First-principles data

We ran AM05 on RuLi [P-6m2, #187] and found that its ab-plane ρ × λ is 3.614 10⁻¹⁶ Ω m² and its bulk resistivity × MFP, c direction is 720.0 10⁻¹⁶ Ω m². We ran r²SCAN on ScTe [P-6m2, #187] and found that its ab-plane ρ × λ is 11.79 10⁻¹⁶ Ω m² and its bulk resistivity × MFP, c direction is 13.76 10⁻¹⁶ Ω m².